## AsIn₃P₂ (Cc), +1% axial strain in the [001] direction
GFN1-xTB (tight binding) results
energy relative to the unstrained cell: 0.502 meV/atom
uniaxial stress, positive in tension: 0.607 GPa

## ZrNbSi2 (Pmmm), at 10 GPa
PET-OMAD-S (machine-learned potential) results
remark: without LO-TO splitting
highest zone-center phonon frequency: 427 cm⁻¹